Simulation summary

cubic AgAuCa₂ (space group No. 225), V_Au⁰ center, cell size N_atoms = 32 | r2SCAN | mean outward relaxation of the nearest neighbours around the defect 0.039 Å | maximum displacement of a host atom from its unrelaxed position 0.039 Å
tetragonal Al₃Ni₂Nb (space group No. 123), V_Al⁰ center (4-fold site), cell size N_atoms = 24 | r2SCAN | mean outward relaxation of the nearest neighbours around the defect -0.030 Å | maximum displacement of a host atom from its unrelaxed position 0.048 Å
rhombohedral Cr₂Ti₂CN₃ (space group No. 166), V_Cr⁰ center, cell size N_atoms = 32 | r2SCAN | mean outward relaxation of the nearest neighbours around the defect 0.073 Å | maximum displacement of a host atom from its unrelaxed position 0.109 Å
monoclinic FeSeS (space group No. 14), Se_S⁰ center, cell size N_atoms = 24 | HSE06 | mean outward relaxation of the nearest neighbours around the defect 0.053 Å | maximum displacement of a host atom from its unrelaxed position 0.074 Å
tetragonal AlCu₂Ni (space group No. 119), Al_Ni⁰ center, cell size N_atoms = 32 | r2SCAN | mean outward relaxation of the nearest neighbours around the defect 0.032 Å | maximum displacement of a host atom from its unrelaxed position 0.122 Å
orthorhombic Ga₇P₃As₄ (space group No. 44), V_As⁰ center (site 1 of 4), cell size N_atoms = 28 | r2SCAN | mean outward relaxation of the nearest neighbours around the defect -0.176 Å | maximum displacement of a host atom from its unrelaxed position 0.901 Å
WRhPtNi (space group I-4m2), neutral Ni vacancy, 32-atom cell | r2SCAN | mean outward relaxation of the nearest neighbours around the defect -0.018 Å | maximum displacement of a host atom from its unrelaxed position 0.034 Å
monoclinic Ga₅InP₂As₄ (space group No. 8), In_Ga⁰ center (site 2 of 5), cell size N_atoms = 36 | r2SCAN | mean outward relaxation of the nearest neighbours around the defect 0.136 Å | maximum displacement of a host atom from its unrelaxed position 0.144 Å
BaSrHgSn (space group F-43m), neutral Hg-on-Ba antisite, 32-atom cell | r2SCAN | mean outward relaxation of the nearest neighbours around the defect -0.287 Å | maximum displacement of a host atom from its unrelaxed position 0.391 Å
monoclinic ordered Cd₀.₇₅Zn₀.₂₅Te (space group No. 6), V_Te⁰ center (site 3 of 4), cell size N_atoms = 32 | r2SCAN | mean outward relaxation of the nearest neighbours around the defect -0.051 Å | maximum displacement of a host atom from its unrelaxed position 0.919 Å
orthorhombic V₃NbTa₄C₈ (space group No. 25), v_Ta⁰ center (site 1 of 3), cell size N_atoms = 32 | r2SCAN | mean outward relaxation of the nearest neighbours around the defect 0.011 Å | maximum displacement of a host atom from its unrelaxed position 0.156 Å
tetragonal AgY₅Mg₄ (space group No. 123), V_Y⁰ center (site 2 of 3), cell size N_atoms = 40 | r2SCAN | mean outward relaxation of the nearest neighbours around the defect -0.229 Å | maximum displacement of a host atom from its unrelaxed position 0.249 Å
Sc3In2Al3N8 (space group P3m1), neutral In vacancy (site 1 of 2), 48-atom cell | r2SCAN | mean outward relaxation of the nearest neighbours around the defect 0.155 Å | maximum displacement of a host atom from its unrelaxed position 0.194 Å
tetragonal GaPtLaN (space group No. 129), V_Pt⁰ center, cell size N_atoms = 32 | r2SCAN | mean outward relaxation of the nearest neighbours around the defect -0.060 Å | maximum displacement of a host atom from its unrelaxed position 0.090 Å
rhombohedral W₃Ta₂S₉Se (space group No. 160), V_W⁰ center (site 2 of 3), cell size N_atoms = 45 | r2SCAN+rVV10 | mean outward relaxation of the nearest neighbours around the defect 0.045 Å | maximum displacement of a host atom from its unrelaxed position 0.339 Å
tetragonal Cr₂NiTe₄ (space group No. 141), Cr_Ni⁰ center, cell size N_atoms = 28 | PBEsol | mean outward relaxation of the nearest neighbours around the defect 0.117 Å | maximum displacement of a host atom from its unrelaxed position 0.118 Å
MgLaCuZn (space group F-43m), neutral Mg vacancy, 32-atom cell | r2SCAN | mean outward relaxation of the nearest neighbours around the defect 0.142 Å | maximum displacement of a host atom from its unrelaxed position 0.179 Å
cubic VF₃ (space group No. 221), v_F⁰ center, cell size N_atoms = 32 | r2SCAN | mean outward relaxation of the nearest neighbours around the defect 0.030 Å | maximum displacement of a host atom from its unrelaxed position 0.157 Å
chalcopyrite CdGeAs2 (space group I-42d), neutral As-on-Cd antisite, 32-atom cell | r2SCAN | mean outward relaxation of the nearest neighbours around the defect -0.034 Å | maximum displacement of a host atom from its unrelaxed position 0.051 Å
monoclinic RhRuTe₄ (space group No. 14), V_Te⁰ center (next to 2 Rh, 1 Ru and 1 Te), cell size N_atoms = 24 | r2SCAN | mean outward relaxation of the nearest neighbours around the defect -0.005 Å | maximum displacement of a host atom from its unrelaxed position 0.321 Å
cubic Si₈C₇Ge (space group No. 216), Si_C⁰ center (site 1 of 2), cell size N_atoms = 64 | r2SCAN | mean outward relaxation of the nearest neighbours around the defect 0.275 Å | maximum displacement of a host atom from its unrelaxed position 0.287 Å
rhombohedral Zn₃Be₂Se₅ (space group No. 160), V_Se⁰ center (site 3 of 5), cell size N_atoms = 40 | HSE06 | mean outward relaxation of the nearest neighbours around the defect -0.253 Å | maximum displacement of a host atom from its unrelaxed position 0.448 Å
trigonal Zr₂C (space group No. 164), V_C⁰ center, cell size N_atoms = 27 | r2SCAN | mean outward relaxation of the nearest neighbours around the defect 0.065 Å | maximum displacement of a host atom from its unrelaxed position 0.065 Å
Ga7AlAs2Sb6 (space group Pm), neutral Ga vacancy (site 7 of 7), 32-atom cell | r2SCAN | mean outward relaxation of the nearest neighbours around the defect -0.266 Å | maximum displacement of a host atom from its unrelaxed position 0.351 Å